With DFT-PBEsol, we obtain for GeSi$_{13}$ (R3m) an electron effective mass m* of 0.26 mₑ.

With DFT-PBE, we obtain for ordered Mg$_{0.5}$Zn$_{0.5}$O (P3m1) (biaxially strained by +3% in the (0001) plane, cell otherwise fixed) an electron effective mass m* of 0.26 mₑ.

Calculations on AlB$_{7}$N$_{8}$ (P$\bar{6}$m2) with optB88-vdW yield an electron effective mass m* of 0.69 mₑ.

Calculations on MgSn2ZnO4 (I4mm) with PBE+D3(BJ) yield an electron effective mass m* of 0.53 mₑ.